DFT results

When the (010) surface of SrMg2O3 (Immm) (8.3 Å film) is calculated with DFT-HSE06, the calculated smallest direct gap is 4.004 eV. When a (010)-oriented HgCu2SiS3Se surface (Cm, monoclinic) (3.9-Å-thick slab) is calculated with DFT-r2SCAN, the calculated smallest direct gap is 1.543 eV. We ran HSE06+D3(BJ) on a two-dimensional (2D) nanosheet of ThOPo (P4/nmm, tetragonal) (1L) and found that its calculated smallest direct gap is 1.427 eV and its hole mass (harmonic mean over directions) is 0.251 m_e. We ran SCAN+rVV10 on the (101) surface of Cd2GeSe4 (I-42m) (21.0 Å film) and found that its calculated smallest direct gap is 1.805 eV. When the (10-11) surface of In2Te3 (R-3c) (12.2 Å film) is calculated with rMS-RPBEl, the calculated smallest direct gap is 0.661 eV. Experimentally, bulk In2Te3 (F-43m) has a smallest direct gap of 1.14 eV (298 K). When the (110) surface of Al2CS (I-42d) (10.6 Å film) is calculated with DFT-HSE06, the calculated smallest direct gap is 2.220 eV. When a two-dimensional (2D) nanosheet of SnTeS4 (C2/m, monoclinic) (thickness of 2 layers) is calculated with DFT (LDA), the calculated smallest direct gap is 0.974 eV. We ran HSE12 on a two-dimensional (2D) nanosheet of Hf3S5Te (P31m, trigonal) (thickness of 4 layers) and found that its calculated smallest direct gap is 2.272 eV. We ran LDA (VWN) on a (110)-oriented Na2KSb surface (Fm-3m, cubic) (13.6-Å-thick slab) and found that its calculated smallest direct gap is 0.311 eV. In experiments on bulk Na2KSb (Fm-3m), the band gap is 1.0 eV. When Ba2Li2PSb (P-6m2, hexagonal) is calculated with r2SCAN+D4, the calculated smallest direct gap is 1.153 eV. We ran HSEsol on a two-dimensional (2D) nanosheet of PtS2 (platinum disulfide) (R-3m, rhombohedral) (thickness of 3 layers) and found that its calculated smallest direct gap is 2.083 eV and its hole mass (harmonic mean over directions) is 0.849 m_e. When Ge2Si3 (C2/c) is calculated with DFT (LDA), the calculated smallest direct gap is 1.177 eV.